DFT results

DFT (r2SCAN) gives P substituting for S (site 2 of 7) in Ag$_4$CdGe$_2$S$_7$ (Cc, no. 9) (site fraction 1/14) a theoretical E$_{gap}$ (HOMO-LUMO) of 0.163 eV.
optPBE-vdW predicts that the neutral Ge vacancy in LaPdZnGe$_2$ (I-4m2, no. 119) (relative to the pure elements, supercell of 25 atoms) (remark: doubtful: it includes the strain energy of another functional's geometry) has a formation enthalpy of 1.14 eV.